| Crystal | Space group | System | Method | Remark | Result |
|---|---|---|---|---|---|
| ferroelectric orthorhombic (Pca2_1) Hf0.5Zr0.5O2 with 3.12% uncompensated oxygen vacancies (per O site) | - | stress-free, Hf16Zr16O62 SQS supercell, one configuration | HSE | not checked against measurements | computed band gap (counting any defect levels) 2.33 eV |
| (101) surface of α-cristobalite SiO2 with a single-silanol density of 4.9 nm⁻² | - | C atom (in a molecule with no bond to the surface; bonded to O and 2 C; one of 2 alike) of intact adsorbed acetylacetone (enol), 0.61 nm⁻² coverage | PBEsol ΔSCF on r2SCAN+rVV10 geometries | not checked against measurements | C 1s BE relative to C coordinated to O and 2 C in acetylacetone vapor (1.25, 1.43 and 1.50 Å from the adjacent heavy atoms) 0.27 eV |
| free-standing (001) nanosheet of β-Ga2O3 (C2/m) containing 6 layers of cations | - | indexed using lattice parameters 12.2, 3.0 and 5.8 Å, 2×1 simulation cell, 2 HF per 37 Å² added to each of the two surfaces | r2SCAN+rVV10 | not checked against measurements | bond length averaged over surface fluorine atoms attached to 1 cation 1.78 Å; average Bader charge of surface F bonded to 1 cation -0.74 e; mean surface M–(μ_3-O) bond distance 1.86 Å; mean QTAIM charge of surface O with 3 nearest-neighbour cations -1.28 e; mean surface M–(μ_4-O) bond distance 2.01 Å; mean QTAIM charge of surface O with 4 nearest-neighbour cations -1.32 e |
| InGaZnO4 in the amorphous state | - | O atom (bonded to 1 In and 2 Ga; to 1 In, 2 Ga and 1 Zn without the defect; 2.48 Å from the defect) at an O vacancy (charge +2; the missing O was bonded to 2 In, 1 Ga and 1 Zn; nearest metals Zn at 2.5 Å, In at 2.5 Å, Ga at 2.7 Å, In at 2.8 Å and Zn at 3.1 Å) | LAK on r2SCAN geometries | such values missed their lab check; a learned potential made the glass | NQCC C_Q for ¹⁷O 5.83 MHz |
| clean Si(100)-p(2×2) buckled-dimer surface after addition of 6.8 HF per nm² | - | recoil ejection of F from the surface, outermost F atom with 1 F-Si bond to the surface, recoil along the outward surface normal, 1.18 nm² cell, 0 K | r2SCAN molecular dynamics | this method missed its lab check on differences between elements' cohesive energies; from the kinematics of one elastic head-on hit from behind, so not a sputtering threshold | incident He ion energy Ei at which T_max reaches the recoil threshold 14.6 eV; incident Ne ion energy Ei at which T_max reaches the recoil threshold 8.41 eV; incident Ar ion energy Ei at which T_max reaches the recoil threshold 9.62 eV; incident Kr ion energy Ei at which T_max reaches the recoil threshold 13.9 eV; incident Xe ion energy Ei at which T_max reaches the recoil threshold 19.0 eV; minimum electron kinetic energy needed to reach the recoil threshold 68.2 keV |
| Mo(CO)6/(CH3)3CNH2 thermal ALD process for Mo on Mo(110) | - | doses: 10 Pa for 2 s then 100 Pa for 10 s, with 5 s purges | a mean-field microkinetic model on rev-vdW-DF2 (worse than guessing on published processes) | this model missed its lab check; the model has no sink for the precursor's carbon, so any that stays limits growth; saturation is unsure, as dense layers rebuild the surface; unlimited, CVD-like growth from an endless supply of gas, with solid C favoured; the precursor alone deposits more if its residues can form a compound | net Mo deposition per ALD cycle at 300 °C 14000 atoms/nm² |
| D022 Al3Ti(112) / 7.3 O atoms per nm² / D022 Al3Ti(112) junction | - | bottom-up layer sequence, 0° between close-packed rows, leads aligned with one another | RPBE | the same calculation in r2SCAN missed its lab check; an idealized interface; a lower structure may exist | W_sep (weakest cleavage plane) 1.17 J m⁻² |
| lanthanum titanium antimonide (La3TiSb5) | P63/mcm, no. 193 | r2SCAN-relaxed structure | r²SCAN | without dispersion, so weakly bound layers or chains may lie too far apart | mean Fermi velocity vF 6.63 ×10⁵ m/s |